## zircon-type TmCrO4
r²SCAN+U results
crystal density: 6.24 g/cm³
formation energy ΔE_cp relative to the most competing phases: -9 meV atom⁻¹

## Ac4N3 (R-3m), (01-15) surface plane
r2SCAN results
E_vac − E_F: 2.65 eV

## chalcopyrite CuGaS2 (I-42d)
AMSET without the carriers' screening of phonons (r²SCAN's bands fitted to HSE06's, with spin-orbit coupling) results
POP share of the total electron scattering rate at 600 K (pure crystal): 92 %
ratio of the maximum n-type power factor along the best axis to the worst-axis power factor at the same carrier concentration (AMSET, 600 K): 1.0
maximum n-type power factor along the best axis at 600 K (AMSET): 6.3 μW/(cm K²)
electrical conductivity at an electron concentration of 10¹⁹ cm⁻³ and 600 K (AMSET): 162 S/cm
AMSET-calculated mobility at 600 K for an electron concentration of 10¹⁹ cm⁻³: 101 cm²/(V s)

## Ti3SnC2 MAX phase (P6_3/mmc)
r²SCAN, for the best-conducting or the mean polarisation results
remark: above a zero of ε1 at 0.84 eV that is too damped to count
energy of the lowest-lying plasmon mode for the most conducting or the mean polarization: 16.19 eV

## Ho2GeBr2 (R-3m), (0001) surface plane
r²SCAN+rVV10 results
E_surf: 0.11 J m⁻²

## La9Co2In3 (P-3m1)
r2SCAN results
elastic shear modulus: 21 GPa
tensile modulus: 54 GPa

## BeZnSi2P4 (I-42m), temperature: 600, bands: hse06, carriers: electrons, doping: 19
AMSET without the carriers' screening of phonons (r²SCAN's bands fitted to HSE06's, with spin-orbit coupling) results
AMSET electron drift mobility at T = 600 K: 126 cm²/(V s)
second-best-axis μ_n at 600 K computed with AMSET: 166 cm²/(V s)
POP share of the total electron scattering rate at 600 K (pure crystal): 83 %
inverse electron lifetime due to polar phonons in the impurity-free crystal at 600 K: 26.7 per ps
AMSET-calculated mobility at 600 K for an electron concentration of 10¹⁹ cm⁻³: 68 cm²/(V s)
electrical conductivity at an electron concentration of 10¹⁹ cm⁻³ and 600 K (AMSET): 109 S/cm

## CaHgZn2O4 (I-42m), temperature: 1600
PET-MAD corrected by r²SCAN, by classical dynamics at 300 K results
linear expansion coefficient α at room temperature from MD with a DFT-corrected force field: 6.0 10⁻⁶/K